DFT results

Formula  Space group  Case  Functional  Remark  Result  experiment
Co  P63/mmc  (4-1-30) surface, unreconstructed, terrace ending in a close pair of planes, vicinal to (10-10), lowest-energy edge termination in PBEsol, whose least coordinated atom is Co with 7 neighbours  DFT-PBEsol  not checked against measurements  surface energy 2.91 J/m2  Co (Fm-3m): mean surface energy 1.95 J/m² (solid-vapour, near melting point)
N adatom on F-terminated Si(111) (one F per top-layer Si atom)  -  coverage of 0.87 nm⁻²  r²SCAN+rVV10  an idealized termination  shortest bond from adsorbate N to surface Si 1.74 Å  -
amorphous indium zinc oxide with an atomic In:Zn ratio of 1:1  -  O atom (of those within 4 Å) whose 1s level changes most at an O vacancy (charge 0)  LAK with a full core hole on r²SCAN geometries  such values missed their lab check; a learned potential made the glass; some sites may ionize in a larger cell; some sites aren't minima in HSE06; some sites include a lasting rearrangement of the glass  shift of the onset of the O K-edge absorption (relative to the same atom without the defect, mean over the 10 sites where it's bonded to 2 In and 2 Zn) -0.23 eV; shift of the onset of the O K-edge absorption (relative to the same atom without the defect, mean over the 3 sites where it's bonded to 3 In and 1 Zn) -0.25 eV; shift of the onset of the O K-edge absorption (relative to the same atom without the defect, mean over the 7 sites where it's bonded to 1 In and 3 Zn) -0.03 eV; shift of the centroid of the O K-edge absorption (relative to the same atom without the defect, mean over 25 sites) -0.04 eV; shift of the centroid of the O K-edge absorption (relative to the same atom without the defect, lowest of 25 sites) -0.25 eV; shift of the centroid of the O K-edge absorption (relative to the same atom without the defect, highest of 25 sites) 0.35 eV  -
Mo(110)/a-Al2O3/Mo(110) stack with 6.2 extra O atoms per nm²  -  Al atom (bonded to 5 O at 1.79 to 2.01 Å and 1 Cl at 2.49 Å; bonded to the added Cl; 3.5 Å into the amorphous Al2O3 from the electrode's outer plane) at interstitial Cl (2.2 Å into the amorphous Al2O3 from the electrode's outer plane) in a stack  PBEsol ΔSCF on r²SCAN geometries  atoms' shifts narrowly missed their lab check; one small model of the interface; the stack has a lower, rebuilt form; includes a wider rearrangement of the stack; the frozen core made Al's shifts 12% off in test molecules  core-level Al 2p binding-energy shift (relative to the same atom without the defect) -0.17 eV; initial-state part of the Al 2p shift (relative to the same atom without the defect) -0.19 eV; final-state (screening) part of the Al 2p shift (relative to the same atom without the defect) 0.02 eV  -